Computed values

ytterbium nickel germanide (YbNi$_{2}$Ge$_{2}$) (I4/mmm, No. 139) (+3% uniaxial strain along [001]) was studied in WC, where its electronic density of states near the Fermi level (within about 0.2 eV) equals 1.435 states/eV per atom.